AuNi$_4$Ti (F$\bar{4}$3m, cubic) was studied in EAM (force field), where its longitudinal speed of sound in a polycrystal equals 4.742 km/s, its transverse speed of sound in a polycrystal equals 2.417 km/s and its elastic Debye temperature equals 342.8 K.

Within PET-OMat-S (machine-learned potential), CoTiP (F$\bar{4}$3m, cubic) is found to have a longitudinal speed of sound in a polycrystal of 7.478 km/s, a transverse speed of sound in a polycrystal of 4.212 km/s and an elastic Debye temperature of 586.5 K.